With HSE06, we obtain for Ru<sub>Mo</sub> in 3R-molybdenum disulphide an emission linewidth at room temperature for electron capture by the +1 charge state of 0.25 eV.
With DD-RSH-CAM, we obtain for Ni on In's site in bixbyite In2O3 (Ia-3) (on the 8a site with 6 O neighbours at a mean 2.18 Å) (remark: this method missed its lab check on levels) a luminescence band width at room temperature for capture of a hole by the defect with charge -1 of 0.64 eV.
With DD-RSH-CAM, we obtain for Mg<sub>i</sub> in monoclinic zirconium dioxide (#14) (remark: a lower state may be missing; a charge may not be stable; this method missed its lab check on levels) a luminescence band width at room temperature for capture of a hole by the defect with charge +1 of 0.67 eV.
With DD-RSH-CAM, we obtain for Zr<sub>Si</sub> in β-silicon nitride a luminescence band width at room temperature for capture of a hole by the defect with charge -1 of 0.70 eV.
With HSE06, we obtain for Cr<sub>Cd</sub> in wurtzite cadmium selenide (#186) (remark: this method missed its lab check on levels) an emission linewidth at room temperature for electron capture by the +1 charge state of 0.33 eV.
With HSE06, we obtain for Co<sub>i</sub> in rutile titania (remark: a lower state may be missing; this method missed its lab check on levels) an emission linewidth at room temperature for electron capture by the +4 charge state of 0.61 eV.
With HSE06, we obtain for La<sub>Al</sub> in monoclinic Al<sub>7</sub>InN<sub>8</sub> (#8) (ordered alloy, Wyckoff position 2a, coordinated by 4 N at an average distance of 1.91 Å) an emission linewidth at room temperature for electron capture by the +1 charge state of 0.53 eV.
With HSE06, we obtain for interstitial Ta in tetragonal PbTiO3 (P4mm) (remark: a lower state may be missing; a less sure level; an unsure finite-size correction; the guest may have taken a host atom's site; this method missed its lab check on levels) a luminescence band width at room temperature for capture of a hole by the defect with charge +4 of 0.63 eV.